{"formula": "4H-SiC", "sg": "P63mc", "case": "interstitial Au, 4H polytype, charge 0, spin 1/2, about C1 symmetry, nucleus: Si with 2 C at 1.79 to 1.83 Å, 1 Au at 2.15 Å and 2 Si at 2.45 to 2.49 Å, with the most spin", "xc": "r2SCAN on HSE06 geometries", "remark": "this charge is never the stable one", "Voronoi atomic spin population ρ [electrons]": 0.361}
{"formula": "Si", "case": "Ni–Ga defect pair (Ni_i–Ga_Si), charge 0, spin 1/2, about Cs symmetry, nucleus: Ga with 4 Si at 2.36 to 2.55 Å and 1 Ni at 2.37 Å, part of the defect, 2.37 Å from the atom with the most spin", "xc": "DD-PBE0 on HSE06 geometries", "Voronoi atomic spin population ρ [electrons]": 0.100}
{"formula": "o-HfO2", "sg": "#29", "case": "Y–C defect pair (Y_Hf–C_O), charge 0, spin 1/2, on the O site with 4 Hf at a mean 2.18 Å, about C1 symmetry, nucleus: Y with 7 O at 2.16 to 3.00 Å and 1 C at 2.59 Å, part of the defect, 2.59 Å from the atom with the most spin", "xc": "r2SCAN on HSE06 geometries", "remark": "the electron may be partly the host's own", "Voronoi atomic spin population ρ [electrons]": 0.025}
{"formula": "HfZrO4", "sg": "#7", "case": "W–N defect pair (W_Hf–N_O), polar orthorhombic phase, Hf and Zr in alternate (001) planes, charge 0, spin 1/2, on the O site with 2 Hf and 1 Zr at a mean 2.11 Å, about C1 symmetry, nucleus: W with 1 N at 1.77 Å and 5 O at 1.99 to 2.30 Å, part of the defect and with the most spin", "xc": "r2SCAN on HSE06 geometries", "Voronoi atomic spin population ρ [electrons]": 0.772}
{"formula": "low quartz (SiO2)", "case": "Cu–Hf defect pair (Cu_i–Hf_Si), charge +2, spin 1/2, about C1 symmetry, nucleus: Cu with 4 O at 1.89 to 2.24 Å, part of the defect and with the most spin", "xc": "DD-PBE0 on HSE06 geometries", "Voronoi atomic spin population ρ [electrons]": 0.849}
{"formula": "rutile SnO2", "sg": "#136", "case": "Zn–N defect pair (Zn_Sn–N_O), charge 0, spin 1/2, about C1 symmetry, nucleus: Sn with 6 O at 2.00 to 2.09 Å, 4.67 Å from the atom with the most spin", "xc": "PBEsol on HSE06 geometries", "Voronoi atomic spin population ρ [electrons]": 0.000}
{"formula": "baddeleyite (ZrO2)", "case": "vacancy–Ca defect pair (V_O–Ca_Zr), charge -1, spin 1/2, on the O site with 3 Zr at a mean 2.09 Å, about C1 symmetry, nucleus: Zr with 6 O at 2.05 to 2.27 Å, 3.48 Å from the atom with the most spin", "xc": "DD-PBE0 on HSE06 geometries", "Voronoi atomic spin population ρ [electrons]": 0.244}
{"formula": "A-La2O3", "case": "Cr-on-La substitution, charge 0, spin 3/2, about Cs symmetry, nucleus: La with 7 O at 2.37 to 2.78 Å, 3.9 Å from the atom with the most spin, mean of 2 alike", "xc": "PBEsol on HSE06 geometries", "Voronoi atomic spin population ρ [electrons]": 0.004}